DFT results

[PBEsol on rescaled r²SCAN geometries] tetragonal CuAl2 [I4/mcm], free-standing 1.84 nm thick (110) film, 17 atomic layers, Al termination on both faces, as-cut d12 = 1.35 Å to the subsurface Al layer, ordered N overlayer on the top face, coverage 4.9 atoms nm⁻², T = 300 K, I ∥ [1-1-1] (remark: not checked against measurements): ballistic conductance per unit width for a Fermi level shift of -0.2 eV = 13.9 G₀/nm, ballistic conductance per unit width for a Fermi level shift of -0.1 eV = 13.6 G₀/nm, ballistic conductance per unit width for a Fermi level shift of +0.1 eV = 13.5 G₀/nm, ballistic conductance per unit width for a Fermi level shift of +0.2 eV = 13.0 G₀/nm
[r2SCAN meta-GGA] tetragonal MoSi2 [I4/mmm], free-standing 0.59 nm thick (101) film, 6 atomic layers, Si termination top and bottom, bulk-truncated d12(Si–Mo) = 0.99 Å, ordered F adatoms (7.4 nm⁻²) on the top face only, 300 K, I ∥ [010] (remark: not checked against measurements): ballistic conductance per unit width G/W = 3.03 G₀/nm, area-normalized ballistic conductance = 0.396 ×10¹⁵ S/m², ratio of ballistic conductance per cross-sectional area to that of the bulk = 3.66, conductivity ratio σ/σ_bulk assuming equal, constant relaxation times = 2.63, ballistic conductance ratio G/G_clean (same crystallographic direction) = 0.609